With Boltzmann equation in r2SCAN, we obtain for BiAsO4 (I41/a) (temperature: 300) an average lattice thermal conductivity at 300 K from the Boltzmann transport equation with r2SCAN of 2.60 W/m·K, a lowest directional κL at 300 K (r2SCAN, phonon BTE) of 2.00 W/m·K, a κL,max/κL,min at 300 K (r2SCAN, BTE) of 1.45, an average phonon linewidth-to-frequency ratio at 300 K from the Boltzmann transport equation with r2SCAN of 2.59 % and a fractional contribution of intermode tunnelling to κph at T = 300 K from the phonon Boltzmann equation in r2SCAN of 12.60 %.